First-principles data

When Cu4FeGe2S7 (space group C2) is calculated with DFT (r2SCAN), the constant-volume specific heat capacity at 298 K is 0.463 J/(g K).
We ran r2SCAN+rVV10 on In2BeSe4 (space group I-42m) and found that its constant-volume specific heat capacity at 298 K is 0.288 J/(g K).
We ran r2SCAN+U on lithium hexafluoromanganate(IV) (Li2MnF6) (space group P-3m1) and found that its constant-volume specific heat capacity at 298 K is 0.969 J/(g K).
When Dy2OS2 (space group Pnma) is calculated with DFT (r2SCAN), the constant-volume specific heat capacity at 298 K is 0.272 J/(g K).
When SrBa2O3 (space group P-3m1) is calculated with DFT (r2SCAN), the constant-volume specific heat capacity at 298 K is 0.339 J/(g K).
We ran r2SCAN+rVV10 on Ag2SrSe2 (space group P-3m1) and found that its constant-volume specific heat capacity at 298 K is 0.264 J/(g K).
We ran r2SCAN+rVV10 on ErSeI (space group Pmmn) and found that its constant-volume specific heat capacity at 298 K is 0.195 J/(g K).
We ran r2SCAN+U on KNiAl2(PO4)3·2H2O (space group C2/c) and found that its constant-volume specific heat capacity at 298 K is 0.777 J/(g K).
When Ga2SiO4F2 (space group Pnma) is calculated with DFT (r2SCAN), the constant-volume specific heat capacity at 298 K is 0.581 J/(g K).
When Ba(ClO3)2·H2O (space group C2/c) is calculated with DFT (r2SCAN), the constant-volume specific heat capacity at 298 K is 0.623 J/(g K).
When LiInO2 (space group I41/amd) is calculated with DFT (r2SCAN), the constant-volume specific heat capacity at 298 K is 0.528 J/(g K).
When scheelite-type gadolinium orthovanadate is calculated with DFT (r2SCAN), the constant-volume specific heat capacity at 298 K is 0.410 J/(g K).
We ran DFT (r2SCAN) on Al3CuSe5 (space group P1) and found that its constant-volume specific heat capacity at 298 K is 0.378 J/(g K).
When MoYN3 (space group Cmcm) is calculated with DFT (r2SCAN), the constant-volume specific heat capacity at 298 K is 0.404 J/(g K).
We ran r2SCAN+U on Cr4OF11 (space group C2) and found that its constant-volume specific heat capacity at 298 K is 0.726 J/(g K).
We ran r2SCAN+U on gamma-manganese(III) oxyhydroxide (space group P21/c) and found that its constant-volume specific heat capacity at 298 K is 0.671 J/(g K).